Calculated properties

- Si₂₂C₂₂O₃₃H₆₆ supercell representing low-k OSG (SiCOH) with one terminal methyl per Si, reaction Si-O + H2O → Si-OH + H-O of one molecule with one Si-O bond, at one 1.63 Å bond picked as typical, with the attacked Si bonded to 3 O and 1 C, and the leaving O to 2 Si at an angle of 148° to the bond, before the molecule comes: r2SCAN+rVV10 (remark: the glass is a bond-switching model) Bader charge of the attacked Si 3.15 e, Bader charge of the leaving O -1.65 e
- hydrogenated amorphous silicon carbonitride (a-SiCN:H, 39 at.% H, Si₃₆N₂₂C₂₈H₅₄ cell), reaction Si-CH3 + HBr → Si-Br + CH4 of one molecule with one Si-CH3 bond, at one 1.88 Å bond picked for a low transition state, with the attacked Si bonded to 1 N and 3 C, and the leaving C to 3 H and 1 Si at angles of 106°, 112° and 116° to the bond, before the molecule comes: r2SCAN+rVV10 (remark: the glass is a bond-switching model) Bader charge of the attacked Si 2.85 e, Bader charge of the leaving C -0.73 e
- Si₃₂C₁₆O₄₈H₃₂ supercell representing OSG (SiCOH) with one CH₂ bridge per three oxygen bridges, reaction Si-O + HBr → Si-Br + H-O of one molecule with one Si-O bond, with the unreacted molecule near a typical 1.62 Å bond between the Si to be attacked (4 O neighbors) and the leaving O (2 Si neighbors, bond angle 136°): r2SCAN+rVV10 (remark: the glass is a bond-switching model) Bader charge of the attacked Si 3.26 e, Bader charge of the leaving O -1.64 e, Bader charge of the molecule's Br -0.28 e, Bader charge of the transferred H 0.26 e
- carbon-doped oxide (SiCOH) with one CH3 for every three Si (amorphous Si₃₀C₁₀O₅₅H₃₀ model), reaction Si-CH3 + NH3 → Si-NH2 + CH4 of one molecule with one Si-CH3 bond, prior to the molecule's approach to one 1.83 Å bond taken as typical, where the attacked silicon bonds to 3 O and 1 C and the departing carbon to 3 H and 1 Si, making angles of 109°, 111° and 112° with the bond: r2SCAN+rVV10 (remark: the glass is a bond-switching model) Bader charge of the attacked Si 3.16 e, Bader charge of the leaving C -0.74 e
- SiOₓ glass (x = 1.75, simulated as Si₄₀O₇₀), reaction Si-O + H2O → Si-OH + H-O of one molecule with one Si-O bond, final state, one representative site with initial d(Si–O) = 1.62 Å and ∠Si–O–Si = 127°, attacked Si neighbors 4 O, leaving O neighbors 2 Si: r2SCAN+rVV10 (remark: the glass is a bond-switching model) Bader charge of the attacked Si 3.25 e, Bader charge of the leaving O -1.50 e, Bader charge of the molecule's O -1.47 e, Bader charge of the transferred H 0.69 e
- hydrogenated amorphous silicon carbide (SiC:H) with 42% H (modelled as Si40C44H60), reaction Si-Si + NH3 → Si-NH2 + H-Si of one molecule with one Si-Si bond, at one 2.31 Å bond picked as typical, with the attacked Si bonded to 1 H, 2 C and 1 Si, and the leaving Si to 2 C and 2 Si at angles of 103°, 113° and 114° to the bond, with the molecule beside it, before it reacts: r2SCAN+rVV10 (remark: the glass is a bond-switching model) Bader charge of the attacked Si 1.93 e, Bader charge of the leaving Si 1.70 e, Bader charge of the molecule's N -1.20 e, Bader charge of the transferred H 0.39 e
- amorphous phase of Si₄O₅N₂, reaction Si-O + H2O → Si-OH + H-O of one molecule with one Si-O bond, reaction product for one scissile bond of 1.64 Å, chosen for a low-energy TS, Si under attack linked to 3 O and 1 N, leaving-group O linked to 2 Si at 94° to that bond: r2SCAN+rVV10 (remark: a learned potential made the glass) Bader charge of the attacked Si 3.21 e, Bader charge of the leaving O -1.48 e, Bader charge of the molecule's O -1.46 e, Bader charge of the transferred H 0.66 e
- organosilicate glass (SiCOH) with two methyl groups to three Si (modelled as Si27C18O45H54), reaction Si-CH3 + H2O → Si-OH + CH4 of one molecule with one Si-CH3 bond, at one 1.84 Å bond picked as typical, with the attacked Si bonded to 3 O and 1 C, and the leaving C to 3 H and 1 Si at angles of 110°, 111° and 111° to the bond, in the product: r2SCAN+rVV10 (remark: the glass is a bond-switching model) Bader charge of the attacked Si 3.25 e, Bader charge of the molecule's O -1.46 e
- a-SiO₂ (1 OH per 6 Si, Si₃₆O₇₅H₆ supercell), reaction Si-OH + H2 → Si-H + H2O of one molecule with one Si-OH bond, at one 1.62 Å bond picked as typical, with the attacked Si bonded to 4 O, and the leaving O to 1 H and 1 Si at an angle of 124° to the bond, before the molecule comes: r2SCAN+rVV10 (remark: the glass is a bond-switching model) Bader charge of the attacked Si 3.26 e, Bader charge of the leaving O -1.48 e
- H-free a-SiO_xC_y with 9 at.% C (cell composition Si₄₂C₁₀O₆₄), reaction Si-C + NH3 → Si-NH2 + H-C of one molecule with one Si-C bond, at one 1.89 Å bond picked as typical, with the attacked Si bonded to 2 O and 2 C, and the leaving C to 4 Si at angles of 84°, 103° and 112° to the bond, with the molecule beside it, before it reacts: r2SCAN+rVV10 (remark: the glass is a bond-switching model; other bonds change too) Bader charge of the attacked Si 3.01 e, Bader charge of the leaving C -2.69 e, Bader charge of the molecule's N -1.33 e, Bader charge of the transferred H 0.44 e
- amorphous SiOCN with 11% H (modelled as Si40O40N18C10H14), reaction Si-N + H2 → Si-H + H-N of one molecule with one Si-N bond, at one 1.74 Å bond picked for a low transition state, with the attacked Si bonded to 1 O, 1 N and 2 C, and the leaving N to 1 H and 2 Si at angles of 113° and 121° to the bond, before the molecule comes: r2SCAN+rVV10 (remark: the glass is a bond-switching model) Bader charge of the attacked Si 2.99 e, Bader charge of the leaving N -1.98 e
- Si₄₄N₆₂H₂₆ supercell representing amorphous SiN:H with 20 at% H, reaction Si-N + H2O → Si-OH + H-N of one molecule with one Si-N bond, at one 1.74 Å bond picked for a low transition state, with the attacked Si bonded to 4 N, and the leaving N to 1 H and 2 Si at angles of 115° and 124° to the bond, in the product: r2SCAN+rVV10 (remark: the glass is a bond-switching model; the attacked bond doesn't fully break) Bader charge of the attacked Si 3.12 e, Bader charge of the leaving N -1.68 e, Bader charge of the molecule's O -1.43 e, Bader charge of the transferred H 0.46 e
- phosphosilicate glass with one P to eight Si (modelled as Si32P4O74), reaction Si-O + H2 → Si-H + H-O of one molecule with one Si-O bond, at one 1.63 Å bond picked as typical, with the attacked Si bonded to 4 O, and the leaving O to 2 Si at an angle of 130° to the bond, before the molecule comes: r2SCAN+rVV10 (remark: the glass is a bond-switching model) Bader charge of the attacked Si 3.26 e, Bader charge of the leaving O -1.63 e
- borophosphosilicate glass with three B and two P to 14 Si (modelled as Si28B6P4O75), reaction Si-O + NH3 → Si-NH2 + H-O of one molecule with one Si-O bond, at one 1.64 Å bond picked as typical, with the attacked Si bonded to 4 O, and the leaving O to 2 Si at an angle of 128° to the bond, before the molecule comes: r2SCAN+rVV10 (remark: the glass is a bond-switching model) Bader charge of the attacked Si 3.28 e, Bader charge of the leaving O -1.63 e
- silicon-rich hydrogenated amorphous silicon nitride (SiN:H) with 13% H (modelled as Si52N56H16), reaction Si-H + H2O → Si-OH + H2 of one molecule with one Si-H bond, at one 1.49 Å bond picked for a low transition state, with the attacked Si bonded to 1 H, 2 N and 1 Si, and the leaving H to 1 Si, with the molecule beside it, before it reacts: r2SCAN+rVV10 (remark: the glass is a bond-switching model) Bader charge of the attacked Si 2.55 e, Bader charge of the leaving H -0.68 e, Bader charge of the molecule's O -1.36 e, Bader charge of the transferred H 0.66 e
- amorphous Si2N2O, reaction Si-O + HF → Si-F + H-O of one molecule with one Si-O bond, at one 1.63 Å bond picked for a low transition state, with the attacked Si bonded to 3 O and 1 N, and the leaving O to 2 Si at an angle of 120° to the bond, in the product: r2SCAN+rVV10 (remark: a learned potential made the glass; the attacked bond doesn't fully break) Bader charge of the attacked Si 3.24 e, Bader charge of the leaving O -1.56 e, Bader charge of the molecule's F -0.85 e, Bader charge of the transferred H 0.68 e